First-principles data

Fe6TeSe5 in R32 by MACE-MPA-0 (machine-learned potential) (remark: doubtful: it relaxed to a cell whose proportions differ from the given one's by over 8%) → formation energy -0.1 eV per atom
Bi2ScAlO6 in P4/mmm by GGA-PBE → formation energy -2.0 eV per atom